{"formula": "zeta-diniobium pentoxide", "case": "Sr substitutional on Nb (SrNb)", "xc": "HSE06", "distance from the Sr atom to its nearest neighbour, O (charge -1) [Å]": 2.33, "displacement of the Sr atom from the lattice site (charge -1) [Å]": 0.42, "distance from the Sr atom to its nearest neighbour, O (charge -3) [Å]": 2.26, "displacement of the Sr atom from the lattice site (charge -3) [Å]": 0.15}